DFT results

Crystal  Space group  Case  Theory  Remark  Result
H adatom on bcc Mo(100), one per surface cell  -  159 Å² surface cell  DFT (r2SCAN)  not checked against measurements; the bare face reconstructs in this cell  k∥-conserving fraction of electron reflection 0.79; interband reflection fraction for electrons 0.39
the aqueous oxidation of the Si-Si bond of SiH(OH)-SiH2 in the ring SiH(OH)(SiH2)4 (a cluster model of amorphous silicon) by H2O2  -  3 further explicit waters, etchant at 1 mol/L, multistep oxidation  LC-ωPBE-D3(BJ)/SMD//B3LYP-D4  this method missed its lab check  ΔG‡(25 °C, largest rise from reactants or any earlier minimum) 107.1 kJ/mol; common logarithm of the transition-state theory (TST) rate per bond per second in 1 molar etchant at 25 °C -6.0
CoSi2  Fm-3m  fluorite-type structure, in uniaxial strain normal to (100), lateral lattice held  DFT (r2SCAN)  run without spin, though a magnetic state lies lower at the highest stress  strain energy at 1.2% tensile strain 1.3 meV/atom; strain energy at 3% tensile strain 8.4 meV/atom; strain energy at 6% tensile strain 31.9 meV/atom; strain energy at 9% tensile strain 67.6 meV/atom; strain energy at 12% tensile strain 113.3 meV/atom; strain energy at 15% tensile strain 167.1 meV/atom
H/Si(100)-(2×1) at one H per dimer atom  -  reaction Si-H* + MoO2Cl2 → Si-(MoO2Cl2·H)*, 1.18 nm² cell  rev-vdW-DF2//r2SCAN+rVV10  r2SCAN+rVV10 missed its lab check on barriers  transition-state level, with the zero of energy at the separated reactants 0.25 eV
amorphous HfO2 with 6.7 OH/nm²  -  (benzene)(1,3-cyclohexadiene)ruthenium adsorbed, 1.19 nm² cell  transition-state theory on HSE06-D3(BJ)//r2SCAN+rVV10  not checked against measurements; one patch of a glass that a learned potential made  molecular desorption activation energy from the local Arrhenius slope at 250 °C 1.41 eV; log10 of the rate coefficient for molecular desorption in s⁻¹ at 150 °C 0.9; log10 of the rate coefficient for molecular desorption in s⁻¹ at 250 °C 4.1; log10 of the rate coefficient for molecular desorption in s⁻¹ at 350 °C 6.3; log10 of the rate coefficient for molecular desorption in s⁻¹ at 450 °C 7.8
HCOOH/Ru(10-11) adsorption system  -  -  rev-vdW-DF2  this method missed its lab check  chemisorption or physisorption energy (negative if bound) -1.08 eV; formation energy relative to H2O(g), CH4(g) and H2(g) 0.89 eV
CH3Cl on clean Cu(111)  -  coverage 1.14 per nm², intact  vdW-DF2  the same calculation in r2SCAN+rVV10 missed its lab check  E_slab+ads − E_slab − E_ads,free -0.26 eV
tetragonal (P4mm) PbTiO3(001) sandwiched between short-circuited Pt(001) electrodes  -  21 cation planes thick, ending in PbO, fcc Pt strained to fit the film, abrupt single-domain model  r2SCAN+rVV10  this method missed its lab check; includes any change in the interface's bonding  n-type SBH difference between polarization states (away from minus toward the electrode) 0.34 eV; Φn(P away from electrode) − Φn(P toward electrode), scaled to a thick film 0.35 eV; eff. screening length 0.017 angstrom
the sublimation Ga2(dmae)2Cl4(s) → Ga2(dmae)2Cl4(g)  -  molecular crystal, space group P21/c, 2 formula units per primitive cell  rev-vdW-DF2  this method missed its lab check on differences between like compounds; probably too high, as the crystal has no thermal expansion or disorder  entropy change on sublimation at 298 K and 1 bar 219 J/(mol K)
amorphous InGaZnO4 of low density (5.53 g/cm³)  -  Zn atom (bonded to 4 O; 3.52 Å from the defect) at interstitial H (charge +1; as a hydroxyl; nearest metals In at 2.6 Å, Ga at 2.6 Å, In at 3.0 Å, Ga at 3.0 Å and Zn at 3.5 Å)  DFT (r2SCAN)  such values missed their lab check; a learned potential made the glass; includes a lasting rearrangement of the glass  nuclear quadrupole coupling constant C_Q of ⁶⁷Zn -20.9 MHz; quadrupole asymmetry parameter η 0.84
Cl atom transfer from adsorbed WOCl4 to the Si-terminated (112) surface of tetragonal WSi2, leaving WOCl3*  -  -  optB88-vdW//rev-vdW-DF2  this method puts whole depositions too far uphill; the surface itself rearranges  energy of reaction with all species adsorbed separately -1.09 eV
P42/nmc-phase ZrO2 whose cation sites are 12.5% Lu and whose O sites are 3.12% vacant, the vacancies compensating the dopant  -  stress-free, one quasi-random Zr28Lu4O62 cell  DFT (r2SCAN)  not checked against measurements  tr(ε∞)/3 4.94
amorphous In-Ga-Zn oxide (In:Ga:Zn = 5:1:3)  -  O atom (bonded to 2 In, 1 Ga and 1 Zn; 2.94 Å from the defect) at an O vacancy holding one H (charge +1; as H on metal; the missing O was bonded to 1 Ga and 2 Zn; nearest metals Ga at 1.8 Å, Zn at 2.0 Å, Zn at 2.3 Å, Zn at 2.9 Å and Zn at 3.2 Å)  DFT (r2SCAN)  not checked against measurements; a learned potential made the glass; without the cell's charged background, about 0.2 eV higher per unit of positive charge; with the core hole its sign may differ  O 1s BE shift (initial state only) vs. mean O BE of the defect-free film 0.83 eV; initial-state O 1s core-level shift (CLS) from the same atom's binding energy in the pristine structure 0.04 eV
Pca2₁ ZrO2 with 6.25% Y on cation sites, compensated by vacancies on 1.56% of O sites  -  (111) film at -1% biaxial strain, one quasi-random Zr30Y2O63 cell, uniform polarization reversal with the polar and spacer layers swapping roles  DFT-LDA  the same calculation in r2SCAN+rVV10 missed its lab check; real films switch at far lower fields  intrinsic Ec from the steepest slope of the path (forward) 9.2 MV/cm; Ec (intrinsic, max. path slope, backward) 7.2 MV/cm
LiNbO3  No. 161  LiNbO3-type structure, in tension along [10-10], other stresses relaxed  HSE06 on r2SCAN geometries  on a coarse k-mesh that may miss the band edges  band-gap energy at the highest point of the r2SCAN stress–strain curve 4.52 eV
an O vacancy with added F near the interface of amorphous SiO2 on amorphous InGaZnO4  -  0.7 Å into the amorphous InGaZnO4 from interface 2  hybrid DFT (HSE06)  one site in one model; a lower structure may be missing; not checked against measurements  binding energy of F relative to interstitial F at 3.8 Å into the amorphous SiO2, positive for bound, EF at the a-InGaZnO4 midgap 2.26 eV; Eb(F) referenced to F interstitial 3.8 Å inside a-SiO2, bound > 0, EF = EC of a-InGaZnO4 2.26 eV